Calculated properties

HSE06 on r2SCAN geometries run on low-density non-crystalline InGaZnO4 (mass density 5.53 g/cm³), O atom (bonded to 2 In and 1 Ga at 1.87 to 2.10 Å), sample 2, generated by quenching, no defect introduced (remark: such values missed their lab check; a learned potential made the glass) finished: NQCC C_Q for ¹⁷O = 3.66 MHz
r2SCAN run on amorphous oxide of In and Zn in the atomic ratio 1:5, O atom (bonded to 2 In and 2 Zn; 3.37 Å from the defect) at an O vacancy holding two H (charge +2; as one H on metal and a hydroxyl; the missing O was bonded to 3 In; nearest metals In at 2.1 Å, In at 2.2 Å, In at 2.9 Å, Zn at 3.5 Å and In at 3.6 Å) (remark: such values missed their lab check; a learned potential made the glass; the sign means little, as η is near 1) finished: NQCC C_Q for ¹⁷O = 0.96 MHz, asymmetry parameter of the nuclear quadrupole interaction = 0.97
r2SCAN with semicore states run on amorphous In-Zn oxide (In:Zn = 1:3), O atom (bonded to 2 In and 2 Zn at 1.90 to 2.19 Å), defect-free, quenched sample 2 (remark: such values missed their lab check; a learned potential made the glass) finished: NQCC C_Q for ¹⁷O = 2.52 MHz
HSE06 on r2SCAN geometries run on amorphous In-Ga-Zn oxide (In:Ga:Zn = 2:2:1), O atom (bonded to 1 In, 1 Ga and 1 Zn at 1.83 to 2.13 Å) (the lower in coupling of 2 such), defect-free, quenched sample 1 (remark: such values missed their lab check; a learned potential made the glass) finished: NQCC C_Q for ¹⁷O = 5.49 MHz
r2SCAN run on amorphous oxide with a metal composition of In:Ga:Zn = 3:2:1, O atom (of a hydroxyl; neighbours In at 2.10 Å (which has 5 O), Zn at 2.17 Å (5 O), In at 2.41 Å (4 O); H at 0.979 Å; 0.98 Å from the defect) at interstitial H (charge -1; as a hydroxyl; nearest metals Zn at 2.3 Å, In at 2.5 Å, Ga at 2.6 Å, In at 2.8 Å and In at 3.4 Å) (remark: such values missed their lab check; a learned potential made the glass; it may ionize in a larger cell; metals trap two of the electrons, and in HSE06 such forms are almost never as stable as charge +1) finished: NQCC C_Q for ¹⁷O = -5.10 MHz, asymmetry parameter of the nuclear quadrupole interaction = 0.45
r2SCAN run on amorphous oxide with a metal composition of In:Ga:Zn = 5:1:3, O atom (bonded to 2 In and 2 Zn; 3.28 Å from the defect) at an O vacancy (charge 0; the missing O was bonded to 3 In and 1 Zn; nearest metals In at 1.7 Å, In at 1.8 Å, In at 2.7 Å, Zn at 2.7 Å and In at 3.6 Å) (remark: such values missed their lab check; a learned potential made the glass) finished: NQCC C_Q for ¹⁷O = 2.06 MHz, asymmetry parameter of the nuclear quadrupole interaction = 0.65
HSE06 on r2SCAN geometries run on Ga2O3 in the amorphous phase, O atom (bonded to 3 Ga; 3.01 Å from the defect) at an O vacancy holding one H (charge -1; as H on metal; the missing O was bonded to 3 Ga; nearest metals Ga at 1.6 Å, Ga at 1.6 Å, Ga at 2.1 Å, Ga at 3.3 Å and Ga at 3.4 Å) (remark: such values missed their lab check; a learned potential made the glass; metals trap two of the electrons, and in HSE06 such forms are almost never as stable as charge +1) finished: NQCC C_Q for ¹⁷O = 4.46 MHz
r2SCAN with semicore states run on amorphous oxide with a metal composition of In:Ga:Zn = 1:3:2, O atom (bonded to 1 Ga and 3 Zn at 1.86 to 2.07 Å), sample 5, generated by quenching, no defect introduced (remark: such values missed their lab check; a learned potential made the glass) finished: NQCC C_Q for ¹⁷O = -3.06 MHz
HSE06 on r2SCAN geometries run on In2O3 in the amorphous phase, O atom (bonded to 4 In; 3.96 Å from the defect) at interstitial H (charge -1; as a hydroxyl; nearest metals In at 2.6 Å, In at 2.7 Å, In at 2.8 Å, In at 2.9 Å and In at 2.9 Å) (remark: such values missed their lab check; a learned potential made the glass; it may ionize in a larger cell; metals trap two of the electrons, and in HSE06 such forms are almost never as stable as charge +1; includes a lasting rearrangement of the glass; the sign means little, as η is near 1) finished: NQCC C_Q for ¹⁷O = 1.60 MHz
r2SCAN run on amorphous oxide with a metal composition of In:Ga:Zn = 2:1:2, O atom (bonded to 2 In and 1 Ga; 3.25 Å from the defect) at an O vacancy holding one H (charge +1; as H on metal; the missing O was bonded to 2 In, 1 Ga and 1 Zn; nearest metals Zn at 1.9 Å, In at 2.2 Å, Ga at 2.4 Å, In at 2.6 Å and Zn at 3.1 Å) (remark: such values missed their lab check; a learned potential made the glass) finished: NQCC C_Q for ¹⁷O = 5.26 MHz, asymmetry parameter of the nuclear quadrupole interaction = 0.59
r2SCAN run on amorphous oxide with a metal composition of In:Ga:Zn = 10:1:1, O atom (bonded to 2 In and 2 Zn; 2.31 Å from the defect) at an O vacancy (charge +2; the missing O was bonded to 3 In and 1 Zn; nearest metals Zn at 2.3 Å, In at 2.3 Å, In at 2.4 Å, In at 2.7 Å and Zn at 3.1 Å) (remark: such values missed their lab check; a learned potential made the glass) finished: NQCC C_Q for ¹⁷O = 1.11 MHz, asymmetry parameter of the nuclear quadrupole interaction = 0.52
LAK on r2SCAN geometries run on amorphous oxide with a metal composition of In:Ga:Zn = 1:1:2, O atom (bonded to 1 Ga and 2 Zn; 1.95 Å from the defect) at interstitial H (charge +1; as a hydroxyl; nearest metals Zn at 2.2 Å, Zn at 2.5 Å, Zn at 2.5 Å, In at 2.7 Å and Zn at 3.1 Å) (remark: such values missed their lab check; a learned potential made the glass) finished: NQCC C_Q for ¹⁷O = 3.74 MHz